Ba$_{6}$La$_{2}$Fe$_{4}$O$_{15}$ (barium lanthanum iron oxide) [Cc, No. 9] by r²SCAN (remark: the magnetic order is undecided) -> magnetic moment 0.37 μB/atom